Simulation summary

Calculations on a (100)-oriented ZrSiTe surface (#129) (3.7 Å film) with DFT (PBEsol) yield an average nearest-neighbor distance of 2.651 Å, a slab thickness between the outermost nuclei of 3.526 Å and a shortest interatomic distance of 2.316 Å.
With DFT (PBEsol), we obtain for a (100)-oriented SrCa2F6 surface (#139) (7.8 Å film) an average nearest-neighbor distance of 2.307 Å, a slab thickness between the outermost nuclei of 6.069 Å and a shortest interatomic distance of 2.227 Å.
With DFT (PBEsol), we obtain for a (10-10)-oriented BaCP2 surface (#166) (4.5 Å film) an average nearest-neighbor distance of 2.010 Å, a slab thickness between the outermost nuclei of 3.873 Å and a shortest interatomic distance of 1.648 Å.
With DFT (PBEsol), we obtain for the (100) surface of CuVOTe (P4/nmm) (3.6 Å film) an average nearest-neighbor distance of 2.163 Å, a slab thickness between the outermost nuclei of 2.349 Å and a shortest interatomic distance of 1.887 Å.
Calculations on the (100) surface of ScBSe3 (I-4m2) (7.2 Å film) with DFT (PBEsol) yield an average nearest-neighbor distance of 2.204 Å, a slab thickness between the outermost nuclei of 8.865 Å and a shortest interatomic distance of 2.032 Å.
Calculations on a (100)-oriented In2AlAs2Sb surface (#44) (6.4 Å film) with r2SCAN meta-GGA yield an average nearest-neighbor distance of 2.590 Å, a slab thickness between the outermost nuclei of 5.087 Å and a shortest interatomic distance of 2.445 Å.
Calculations on a (001)-oriented surface of sanmartinite (ZnWO4) (7.5 Å film) with DFT (PBE) yield an average nearest-neighbor distance of 1.846 Å, a slab thickness between the outermost nuclei of 7.081 Å and a shortest interatomic distance of 1.767 Å.
With DFT (PBEsol), we obtain for a (001)-oriented slab of TaC (about 9 Å thick, with Zr for the outermost Ta) an average nearest-neighbor distance of 2.215 Å, a geometric thickness (center to center of the outermost atoms) of 6.769 Å and a first-neighbor distance from a substitutional site to the film's host atoms of 2.209 Å.
With r2SCAN+D3(BJ), we obtain for a two-dimensional structure of 1T-TiSe2 (3 layers) an average nearest-neighbor distance of 2.547 Å, a geometric thickness (center to center of the outermost atoms) of 15.21 Å and an average spacing between neighboring layers of 6.077 Å.
With DFT (PBEsol), we obtain for the (100) surface of ZrTiCoSi2 (I-4m2) (7.5 Å film) an average nearest-neighbor distance of 2.442 Å, a slab thickness between the outermost nuclei of 6.281 Å and a shortest interatomic distance of 2.308 Å.
Calculations on a (110)-oriented Fe3Ni2 surface (#139) (3.5 Å film) with DFT (PBE) yield an average nearest-neighbor distance of 2.431 Å, a slab thickness between the outermost nuclei of 1.733 Å and a shortest interatomic distance of 2.405 Å.
Calculations on a (0001) film of Al (about 12 Å thick, with Co for the outermost Al) with DFT (PBE) yield an average nearest-neighbor distance of 2.491 Å, a geometric thickness (center to center of the outermost atoms) of 8.204 Å and a first-neighbor distance from a substitutional site to the film's host atoms of 2.404 Å.
With DFT (PBEsol), we obtain for a (11-20)-oriented InAlAsSb surface (#160) (4.3 Å film) an average nearest-neighbor distance of 2.529 Å, a slab thickness between the outermost nuclei of 3.151 Å and a shortest interatomic distance of 2.411 Å.
With DFT (PBEsol), we obtain for a (110)-oriented slab of GaAlN2 (about 10 Å thick ({100} on the underlying cubic axes), with B for the outermost Al) an average nearest-neighbor distance of 1.907 Å, a geometric thickness (center to center of the outermost atoms) of 8.450 Å and a first-neighbor distance from a substitutional site to the film's host atoms of 1.500 Å.
Calculations on the (11-20) surface of Ga2Al3As4Sb (R3m) (4.1 Å film) with DFT (PBEsol) yield an average nearest-neighbor distance of 2.420 Å, a slab thickness between the outermost nuclei of 2.993 Å and a shortest interatomic distance of 2.389 Å.
With DFT (PBE), we obtain for a (11-20)-oriented GaAlO3 surface (#161) (4.9 Å film) an average nearest-neighbor distance of 1.846 Å, a slab thickness between the outermost nuclei of 4.319 Å and a shortest interatomic distance of 1.770 Å.
Calculations on a (110)-oriented V3GeN surface (#63) (5.7 Å film) with r2SCAN meta-GGA yield an average nearest-neighbor distance of 2.005 Å, a slab thickness between the outermost nuclei of 5.111 Å and a shortest interatomic distance of 1.839 Å.
Calculations on a (11-20)-oriented ZrNbCN surface (#160) (9.6 Å film) with DFT (PBEsol) yield an average nearest-neighbor distance of 2.144 Å, a slab thickness between the outermost nuclei of 7.963 Å and a shortest interatomic distance of 2.063 Å.
Calculations on a (11-20)-oriented rhombohedral perovskite CsGeBr3 surface (8.0 Å film) with DFT (PBE) yield an average nearest-neighbor distance of 2.773 Å, a slab thickness between the outermost nuclei of 7.151 Å and a shortest interatomic distance of 2.513 Å.
With DFT (PBEsol), we obtain for a (100)-oriented Nb2AlN3 surface (#12) (4.7 Å film) an average nearest-neighbor distance of 2.088 Å, a slab thickness between the outermost nuclei of 3.307 Å and a shortest interatomic distance of 2.020 Å.
With DFT (PBEsol), we obtain for the (110) surface of ScTaMnCo (P4mm) (4.3 Å film) (remark: doubtful) an average nearest-neighbor distance of 2.362 Å, a slab thickness between the outermost nuclei of 2.584 Å and a shortest interatomic distance of 2.271 Å.
With DFT-LDA, we obtain for a (10-10)-oriented Ti2HfCN2 surface (#164) (8.0 Å film) an average nearest-neighbor distance of 2.012 Å, a slab thickness between the outermost nuclei of 6.707 Å and a shortest interatomic distance of 1.926 Å.
With DFT (PBEsol), we obtain for a (0001)-oriented Mn3Ge surface (#194) (6.2 Å film) (remark: doubtful) an average nearest-neighbor distance of 2.462 Å, a slab thickness between the outermost nuclei of 4.597 Å and a shortest interatomic distance of 2.421 Å.
With rVV10, we obtain for a two-dimensional structure of Ti2PbBiO6 (#146) (2 layers) an average nearest-neighbor distance of 2.021 Å, a geometric thickness (center to center of the outermost atoms) of 10.82 Å and an average spacing between neighboring layers of 6.369 Å.
Calculations on a sheet of GeS2 (P42/nmc) (4 layers) with PBE+D3(BJ) yield an average nearest-neighbor distance of 2.253 Å, a geometric thickness (center to center of the outermost atoms) of 19.21 Å and an average spacing between neighboring layers of 5.448 Å.
Calculations on a (10-10)-oriented ScIn2Al3N6 surface (#157) (9.8 Å film) with DFT (PBEsol) yield an average nearest-neighbor distance of 1.915 Å, a slab thickness between the outermost nuclei of 8.469 Å and a shortest interatomic distance of 1.805 Å.
With rev-vdW-DF2, we obtain for a sheet of WMoSTe3 (Pmc21) (2 layers) an average nearest-neighbor distance of 2.574 Å, a geometric thickness (center to center of the outermost atoms) of 10.78 Å and an average spacing between neighboring layers of 7.001 Å.
With DFT (PBEsol), we obtain for a (001)-oriented CoAl surface (#12) (11.6 Å film) an average nearest-neighbor distance of 2.445 Å, a slab thickness between the outermost nuclei of 10.18 Å and a shortest interatomic distance of 2.440 Å.
Calculations on the (10-10) surface of L11 NiCu (R-3m) (5.7 Å film) with DFT (PBEsol) yield an average nearest-neighbor distance of 2.410 Å, a slab thickness between the outermost nuclei of 4.789 Å and a shortest interatomic distance of 2.349 Å.
With DFT (PBEsol), we obtain for a (11-20)-oriented HfZrSe4 surface (#166) (9.9 Å film) an average nearest-neighbor distance of 2.618 Å, a slab thickness between the outermost nuclei of 9.128 Å and a shortest interatomic distance of 2.604 Å.
Calculations on a (010)-oriented Pb3SSeTe surface (#44) (9.5 Å film) with DFT (PBE) yield an average nearest-neighbor distance of 2.953 Å, a slab thickness between the outermost nuclei of 6.525 Å and a shortest interatomic distance of 2.843 Å.
Calculations on a (100)-oriented AuIn4 surface (#12) (9.1 Å film) with DFT (PBEsol) yield an average nearest-neighbor distance of 2.842 Å, a slab thickness between the outermost nuclei of 8.055 Å and a shortest interatomic distance of 2.740 Å.